Computed values

DFT (r2SCAN) gives Y4As3Se (Pm-3m) a heat of formation of -1.92 eV atom⁻¹. r2SCAN+rVV10 predicts that monoclinic OsSc4Cl4 (C2/c) has an average volume per atom of 21.6 Å3/atom. DFT (r2SCAN) gives tetragonal VNa2KO4 (I-42m) an electronic dielectric constant of 2.71, a minimum optical vibrational frequency of 123 cm-1, a max. Gamma-point phonon frequency (incl. LO/TO splitting) of 890 cm-1 and a polar coupling factor 1/ε(∞) − 1/ε(0) of 0.225. r2SCAN+rVV10 gives triclinic Ga4P4Se3S13 (P1) a net magnetization of 0.00 μ_B/atom. r2SCAN, of the electrons alone, at long wavelengths gives lanthanum stannate pyrochlore a n of 2.047 and a refractive index anisotropy (Δn) of 0.000. r2SCAN+rVV10 predicts that orthorhombic InCa2N (Cmcm) has a solar absorptivity of a planar surface of 52 %, a LSPR quality factor −ε′/ε″ (λ = 1550 nm) of 0.85, a R at 1550 nm of 62 %, a light transmittance τ_v of a layer of thickness 10 nm under daylight illumination of 41 %, a difference in %R between polarizations (λ = 1550 nm) of 53 points and a principal plasma energy ratio ħω_p,mid/ħω_p,max of 0.69. r2SCAN+rVV10 gives monoclinic In5Te6Cl3 (Pm) (remark: or more) a largest principal effective mass of holes of 50 mₑ. r2SCAN, of the electrons alone, at long wavelengths predicts that HoVO4 (I41/a) has a n of 2.158 and a refractive index anisotropy (Δn) of 0.101. hybrid DFT (HSE06) predicts that monoclinic zinc tellurite (P2_1/c) has a calculated minimum direct band gap of 4.94 eV. r2SCAN, from the Fermi surface predicts that HfCo3 (Pm-3m) has an average plasma frequency ω_p of 4.57 eV. DFT (r2SCAN) gives orthorhombic HfCuLiS3 (Cmc2_1) a hole density-of-states effective mass of 1.93 mₑ, a VB1–VB2 splitting at the VBM of 0.21 eV, a minimum splitting between the top two valence bands near the VBM of 0.08 eV and a limited conduction-band density-of-states mass of 1.35 mₑ. DFT (r2SCAN) predicts that Rb2ZrO3 (Cmc21) has a conduction-band effective mass of 0.53 mₑ. DFT (r2SCAN) predicts that tetragonal GaCuSi2As4 (I-42m) has a heat of formation of -0.18 eV atom⁻¹. DFT-PBEsol predicts that trigonal Al2Pt2Mg (P-3m1) has a calculated density of 9.40 g cm⁻³ and a DOS at E_F of 0.34 per eV per atom. DFT (r2SCAN) predicts that LiPbBiF8 (I-4) has a calculated density of 6.39 g cm⁻³, a decomposition energy (negative if stable) of 23 meV atom⁻¹ and a crystal binding energy relative to isolated atoms of 3.73 eV atom⁻¹. DFT-PBEsol gives orthorhombic Sn2Y (Cmcm) an electron-phonon resistivity at 300 K of 19.1 μΩ-cm. r2SCAN+rVV10 predicts that monoclinic BaSbS2F (P2_1) has a heat of formation of -2.00 eV atom⁻¹. r2SCAN, of the electrons alone, at long wavelengths predicts that monoclinic Ti3K5O6F5 (P2_1) has a refractive index anisotropy (Δn) of 0.397 and a n of 1.820. r2SCAN+rVV10 predicts that columbite titanium(IV) oxide has a static k value of 59.9. As measured, TiO2 (rutile, P42/mnm) has a static permittivity of 96 (293 K, at 3 GHz). r2SCAN+rVV10, from the optical spectrum gives rhombohedral Rb2H (R-3m) a free-carrier plasma frequency ω_p of 2.35 eV. hybrid DFT (HSE06) gives orthorhombic Ni3Ta2Se8 (Pbam) a calculated minimum direct band gap of 1.08 eV. r2SCAN+rVV10 gives triclinic Al23AsO36 (P1) a heat of formation of -3.23 eV atom⁻¹. an independent-particle absorption spectrum (r2SCAN+rVV10, shifted to HSE06's gap) predicts that monoclinic Pb3CN2S2 (C2/m) (gap: HSE06, wavelength: 589, thickness: 500) has a calculated optical absorption edge minus bandgap of 0.22 eV, a real refractive index (589 nm) of 3.32 and a Δn(589 nm) of 0.555. DFT (r2SCAN) predicts that D024 HfPt3 (P63/mmc) has a net transport spin polarization along the majority-spin direction of 0.0 %, a smallest principal plasma frequency of 1.86 eV, a ħω_p (largest principal component) of 2.43 eV, a ρ × λ of 70.7 10⁻¹⁶ Ω m², a best-axis resistivity scaling figure of merit ρ_0 × λ of 47.2 10⁻¹⁶ Ω m² and a resistivity–mean free path product along the least favorable axis of 94.0 10⁻¹⁶ Ω m². r2SCAN+U gives delafossite silver iron oxide (R-3m) an electron effective mass for density of states calculations of 1.12 mₑ, a minimum CB to CB+1 separation ΔE_min around the CBM of 0.31 eV, an electron effective mass in the lightest direction of 0.36 mₑ, a heaviest principal electron mass of 2.29 mₑ, a splitting between the lowest and next conduction bands at the conduction band minimum of 0.54 eV and a hole density-of-states effective mass of 7.23 mₑ. r2SCAN, of the electrons alone, at long wavelengths gives monoclinic silver metaniobate (C2/m) a n of 2.171 and a refractive index anisotropy (Δn) of 0.211. r2SCAN+rVV10 predicts that Li2SbAsTe4 (Cm) has a net magnetization of 0.00 μ_B/atom. DFT (r2SCAN) predicts that orthorhombic VMg2N3 (Pna2_1) has a heat of formation of -1.15 eV atom⁻¹. r2SCAN+rVV10 predicts that CsZnP (P4/nmm) (remark: or more) has a largest principal effective mass of holes of 50 mₑ. HSE06+D3 predicts that monoclinic CdLaI5 (C2/m) has a net magnetization of 0.00 μ_B/atom. hybrid DFT (HSE06) gives orthorhombic Ni3Cs2Se4 (Fmmm) a calculated minimum direct band gap of 2.33 eV. DD-r2SCANH with spin-orbit coupling predicts that rhombohedral InMg2SbO6 (R3) has a calculated band gap of 5.40 eV.